According to r2SCAN, Zr₂Ti₃Ir (space group P6₃/mmc) has a Zr 4d partial density of states at the Fermi level per eV per Zr atom of 0.84, a Ti 3d partial density of states at the Fermi level per eV per Ti atom of 1.18 and an Ir 5d partial density of states at the Fermi level per eV per Ir atom of 0.098. According to r²SCAN+rVV10, SiAsPo3 (space group R-3) has an interband part of Im ε(ω) at a photon energy of 3 eV of 19 and an interband part of Im ε(ω) at a photon energy of 5 eV of 7.3.